DFT results

amorphous SiO2 (OH/Si = 1/6, modeled as Si36O75H6), reaction Si-OH + NH3 → Si-NH2 + H2O of one molecule with one Si-OH bond, attack at Si 4-fold coordinated by O, leaving O linked to 1 H and 1 Si with a 114° bond angle, one 1.62 Å bond chosen for low product energy by r²SCAN+rVV10 (remark: not checked against measurements; the glass is a bond-switching model; other bonds change too) => insertion energy of the intact molecule from the gas phase to a site beside the bond in the empty glass -0.55 eV
a-SiO2 (1.4 free OH nm⁻²), etch step (*O)2SiF2 + H2O(g) → (*O)SiF2(OH) + *OH (H2O breaking the Si-O back bond; once the site has reacted with 1 HF), Si center, neighbors before reaction F (1.58 Å), F (1.58 Å), O (1.59 Å) and O (1.60 Å), scission of the 1.60 Å bond, 1.45 nm² cell by transition-state theory on RPBE//r²SCAN+rVV10 (remark: r2SCAN+rVV10 missed its lab check on barriers; one patch of a glass that a learned potential made; one site of one small amorphous model; the surface is metastable, as it has a lower form) => log₁₀ of the barrier-crossing rate (s⁻¹ per free site) from the gas phase at 25 °C and 1 Torr -16.2, log₁₀ of the barrier-crossing rate (s⁻¹ per free site) from the gas phase at 250 °C and 1 Torr -8.4, log₁₀ of the barrier-crossing rate (s⁻¹ per free site) from the gas phase at 600 °C and 1 Torr -4.1
a-Si3N4 slab terminated by NH2 (4.3 nm⁻²) and NH (4.3 nm⁻²), reaction [C5H7O2]* + Ru(dmbd)(CO)3 → [C5H7O2]Ru(dmbd)(CO)2* + CO (Ru(dmbd)(CO)3 = tricarbonyl(2,3-dimethylbutadiene)ruthenium) at a full inhibitor layer of acetylacetone (enol) (bound by Hacac + NH2* → C5H7O2* + NH3; 3.4 per nm²), less one molecule per cell,, cell footprint 1.16 nm², gas pressure set to 10 Pa by transition-state theory on optB88-vdW//r²SCAN+rVV10 (remark: not checked against measurements; its edge-sharing tetrahedra may be unusually reactive; one patch of a glass that a learned potential made; the slab has a lower form; with estimated vibrations) => −k_B d ln k_des/d(1/T) of the gaseous product at 250 °C 0.20 eV, lg(k_des/s⁻¹) for gaseous product desorption, T = 250 °C 12.3
RhCl(CO)2* dissociation to Rh(CO)2* + Cl* on CH3/Rh(111) with 6.0 CH3 species/nm², lateral cell area: 1.01 nm² by r²SCAN+rVV10//rev-vdW-DF2 (remark: the same calculation in rev-vdW-DF2 missed its lab check on clean surfaces' barriers; the layer rearranges into a higher form than its reference, and a lower one may exist; the search may have missed a lower arrangement of the layer; the slab's lower magnetic state isn't used) => forward activation barrier from the adsorbed reactant 0.62 eV, transition-state energy referenced to the vapor-phase reactant -2.96 eV, coverage-induced shift of the transition-state energy from its clean-surface value, both relative to the gas phase 0.92 eV
rutile TiO2 (P42/mnm), vacancy of O, charge 0, spin 1, about C1 symmetry, nucleus: O with 3 Ti at 1.88 to 1.98 Å, 5.8 Å from the atom with the most spin by r²SCAN on HSE06 geometries (remark: the sign means little, as η is near 1) => C_Q(¹⁷O) 1.05 MHz
W2C (tungsten hemicarbide) (P-31m), vacancy-mediated Ni diffusion, replacing tungsten, with a tungsten-site vacancy as its partner by DFT-r2SCAN (remark: not checked against measurements) => impurity–vacancy binding energy (positive if attractive) 0.27 eV
H2SO4-assisted hydrolysis of the Si–O bond in the SiO2 cluster model SiF3-OSi(OH)3 in aqueous solution, 3 extra explicit H2O, [preassociated etchant] = 1 M, associative mechanism by r²SCAN-D4/SMD//B3LYP-D4 (remark: this method missed its lab check; the change with temperature is unreliable) => decadic logarithm of the Eyring–Polanyi rate per bond in s⁻¹ at 80 °C with the pre-formed etchant complex at 1 mol dm⁻³ 4.6, decadic logarithm of the Eyring–Polanyi rate per bond in s⁻¹ at 160 °C with the pre-formed etchant complex at 1 mol dm⁻³ 4.2
a regular As-As bond with added 2 H near the interface of Al2O3 on As-terminated In0.5Ga0.5As(001), 1.2 Å into the In0.5Ga0.5As from interface 1, the upper As-terminated (001) face of In0.5Ga0.5As against Al2O3 by HISS (remark: one site in one model; shallow levels aren't counted; includes a wider rearrangement of the stack) => most stable defect charge state with the Fermi energy at the valence-band maximum of In0.5Ga0.5As 2 e, favored charge state under n-type-limit conditions, E_F = E_C of In0.5Ga0.5As 0.00 e
clean Si(111)-2x2, adatom model, reaction SnH4(g) → SnH3* + H* (dissociative adsorption; SnH3 goes to the Si adatom and H to the Si rest atom) at an adatom and the nearest rest atom (bare Si and bare Si), lateral cell area of 1.54 nm² by rev-vdW-DF2//r²SCAN+rVV10 (remark: r2SCAN+rVV10 missed its lab check on barriers; a barrierless path may exist; a lower path may exist) => activation energy from the adsorbed state 0.13 eV, relative energy of the transition state (zero = separated reactants) -0.15 eV, energetic span of the reaction path (largest rise from any state to a later one) 0.13 eV
an isolated pair of neutral Cs and Os atoms, lowest electronic state found, relative to the separate atoms by scalar-relativistic Hartree-Fock (remark: not checked against measurements; lacks spin-orbit coupling, which matters here) => interatomic potential at 2 Å 6.491 eV, interatomic potential at 2.2 Å 3.453 eV, interatomic potential at 2.4 Å 2.020 eV, interatomic potential at 2.6 Å 1.227 eV
the reaction CH3C* → CH3* + C* on Hf/N-terminated HfN(100) by harmonic transition-state theory on r²SCAN+rVV10//rev-vdW-DF2 (remark: the same calculation in rev-vdW-DF2 missed its lab check on barriers; the program warned about an electronic state) => log10 of the rate constant of the forward reaction in s⁻¹ at 200 °C -0.6, log10 of the rate constant of the forward reaction in s⁻¹ at 300 °C 1.9, log10 of the rate constant of the forward reaction in s⁻¹ at 400 °C 3.6, log10 of the reverse rate coefficient in s⁻¹ per surface site at 300 °C, for unit coverages of the reacting species -3.7
bare TiN(100) versus amorphous Al2O3 with 7.2 OH per nm², initial uptake of bis(tert-butylimido)bis(dimethylamido)molybdenum after the inhibitor butanal (100 Pa; a layer with a one-molecule gap in each cell wherever it stays), precursor at 10 Pa by transition-state theory on rev-vdW-DF2//r²SCAN+rVV10 (no better than guessing on published processes) (remark: this method missed its lab check on sticking probabilities; first steps on ideal surfaces, not a film's selectivity; one patch of a glass that a learned potential made; the slab has a lower form; this approach missed its lab check on selectivity; uptake on Al2O3 is rough; uptake on TiN(100) is rough) => decades of uptake selectivity, TiN(100) over Al2O3, at 150 °C -33.3
Hf_Ta in a-Ru50Ta50, site-averaged by PBEsol on r²SCAN geometries (remark: not checked against measurements; a learned potential made the glass; only 2 sites gave a value) => substitution energy relative to bulk Hf and bulk Ta -0.32 eV
Cl-substituted monolayer MoS2 with 2.9 S atoms per nm² replaced, reaction S(surface) + 1/2 Cl2(g) → Cl(surface) + 1/2 S2(g), A = 1.40 nm² per surface cell by r²SCAN+rVV10 (remark: not checked against measurements) => mean energy of reaction for building up this coverage from zero 1.51 eV
GaN (gallium mononitride) (P6_3mc), ordered alloy formed by replacing 1 out of every 2 Ga atoms with In, WZ, GaInN2 cell, P3m1, net charge 0, full In (0001) planes, pure shear on the (10-10)[-12-10] slip system, other σ_ij relaxed by DFT-PBEsol => Cauchy shear stress τ under 1.4% shear deformation 1.00 GPa, Cauchy shear stress τ under 3.5% shear deformation 2.48 GPa, Cauchy shear stress τ under 7% shear deformation 4.83 GPa, Cauchy shear stress τ under 10.5% shear deformation 6.97 GPa, Cauchy shear stress τ under 14% shear deformation 8.81 GPa, Cauchy shear stress τ under 17.5% shear deformation 10.3 GPa
the aqueous cleavage of the In-O bond of In(OH)2(H2O)-OIn(OH)2(H2O) (a cluster model of In2O3) by acetic acid, 3 further explicit waters, etchant at 1 mol/L, a path on which the metal first binds the new group by ωB97M-V/C-PCM//B3LYP-D4 (remark: this method missed its lab check; includes the metal's uptake of water; the metal may hold too few waters; forms with a further bridge, which can be much lower, were left out) => G(reactant complex) − G(separated reactants) at 25 °C -63.7 kJ/mol, ΔG‡(TS1) vs. separated reactants (In–O formation, 25 °C) -57.6 kJ/mol, intermediate free energy referenced to the free reactants (bond not yet broken, entering group other than water bonded to the metal, 25 °C) -80.2 kJ/mol, Gibbs energy of the second transition state relative to the separated reactants (In-O forms and In-O breaks, 25 °C) -58.8 kJ/mol, Gibbs free energy change from the separated reactants to the product complex at 25 °C -66.0 kJ/mol
Ge–N bond breaking by OH⁻(aq) in the Ge(OH)3-NHGe(OH)3 cluster model of an oxidized Ge nitride surface, 3 extra explicit H2O, [etchant] = 1 M, associative pathway by B3LYP-D4/C-PCM (remark: this method missed its lab check) => Gibbs free energy rise ΔG (25 °C, between the two barrier-defining points of ωB97M-V) 19.1 kJ/mol
ZnInGaO4 (IGZO) (R3m), vanadium on the Zn site, ordered structure, charge state +3, phonon-carrier scattering neglected, directionally averaged by HSE06 (partly with r²SCAN force constants) + T-matrix and Boltzmann transport (remark: the same calculation in r2SCAN missed its lab check on dopants that give free carriers; the defect's scattering is probably a little low; the real, disordered material conducts heat much less well) => lattice thermal conductivity κ_L (300 K, 1e17 defects/cm³) 25.4 W/(m·K), k_L (300 K, defect conc. 1e18 cm⁻³) 25.2 W/(m·K), κ_ph (T = 300 K, n_def = 1 × 10¹⁹ cm⁻³) 23.6 W/(m·K), phononic thermal conductivity at 300 K with 1 × 10²⁰ defects per cubic centimeter 17.3 W/(m·K), phononic thermal conductivity at 300 K with 1 × 10²¹ defects per cubic centimetre 9.01 W/(m·K)
cluster of 2 ruthenium atoms on a (0001)-oriented 4H-SiC substrate passivated with one H per uppermost Si atom, best structure found, including reacted configurations by rev-vdW-DF2 (remark: the same calculation in r2SCAN+rVV10 missed its lab check; it reacts with the surface, and a lower structure may well be missing) => average adatom–adatom binding energy per atom of the cluster, isolated-adatom reference (positive = attractive) 1.42 eV, energy per atom above the bulk-metal reference 2.47 eV, per-atom atomization energy of the supported cluster, to free atoms and the bare surface 4.69 eV
elementary step CH2C(C)C(C)CH2O* + O* → CH2C(C)C(C)CHO* + OH* on Ru(0001) by optB88-vdW//rev-vdW-DF2 (remark: not checked against measurements) => reaction energy for separately adsorbed reactants and products 0.51 eV
one Y atom on free-standing monolayer 1H-MoSe2 with one Mo vacancy by HSE06+rVV10 on r²SCAN+rVV10 geometries (remark: the same calculation in r2SCAN+rVV10 missed its lab check) => binding energy at the most stable site, relative to the free atom (positive = bound) 10.93 eV, energy of the transition state for crossing the sheet, with the free atom as zero -6.63 eV, energy relative to an adatom on the pristine sheet at its deepest site -8.85 eV, transition-state energy of through-layer migration, adatom on the pristine layer as reference -4.55 eV
ZrAl (Cmcm), Al self-interstitial by RPBE + transition-state theory with r²SCAN vibrations (remark: the same calculation in r2SCAN missed its lab check on diffusion in compounds) => log10(D_defect,a / cm² s⁻¹) at 300 °C -5.5
interstitial H in amorphous In-Ga-Zn oxide (In:Ga:Zn = 1:1:4), 156-atom sample no. 5, Fermi level at the conduction band minimum, against ½H2 by DD-PBE0 (remark: a learned potential made the glass; the activation energy is too high, to judge by measurements) => E_f + E_m (lowest formation energy, long-range migration barrier), q = +1 0.88 eV
a shorted capacitor of wurtzite ZnO (0001) between Si-ended CoSi2(111) electrodes, 8 cation planes thick, fluorite-type CoSi2 strained to fit the film, abrupt single-domain model by PBEsol with a finer k-mesh on r²SCAN+rVV10 geometries (remark: the same calculation in HSE06 missed its lab check; an electrode reconstructed; carriers spilled into the film in r2SCAN+rVV10, so barriers and fields reflect a pinned band edge, not the interface) => electron injection barrier at the electrode from which the polarization points away -1.18 eV, Φ_n (P pointing toward the interface) -0.29 eV, Schottky barrier for holes Φ_Bp (P away from the contact) 1.88 eV, hole Schottky barrier height with polarization pointing toward the interface 1.00 eV